Calculated properties

## Sn5C4Ge (R3m)
PET-OMAD-S (machine-learned potential) results
remark: doubtful: it relaxed to a cell whose proportions differ from the given one's by over 8%
ΔHf: 0.73 eV per atom